Formula	System	Method	Remark	Result
surface reaction CH₃CHO_ads → CH₃CO_ads + H_ads on single-crystal Mo(110)	-	RPBE//rev-vdW-DF2	not checked against measurements	reaction energy (each species adsorbed separately) -0.52 eV
clean Ru(0001)	reaction HfCp(NMe2)3 → C11H22HfN3* + H* (by C-H scission; HfCp(NMe2)3 = (cyclopentadienyl)tris(dimethylamido)hafnium) at a full inhibitor layer of pyridine (bound by pyridine → pyridine*; 2.5 per nm²), A = 1.57 nm² per cell	r2SCAN+rVV10	not checked against measurements; a product has no bond to the surface, and might desorb	reaction energy (from the separated reactants to the adsorbed products) -0.09 eV
amorphous SiO₂ with 4.1 OH/nm²	reaction O-H* + RuCp2 → O-Ru(C5H5)* + CpH (RuCp2 = bis(cyclopentadienyl)ruthenium) at a full inhibitor layer of butylphosphonic acid (bound by BuPO3H2 + OH* → PC4H10O3* + H2O; 3.4 per nm²), less one molecule per cell,, A = 1.45 nm² per cell	r2SCAN+rVV10	not checked against measurements; one patch of a glass that a learned potential made; the separated products may be too high; the slab has a lower form	reaction energy (from the separated reactants to the separated products) 2.03 eV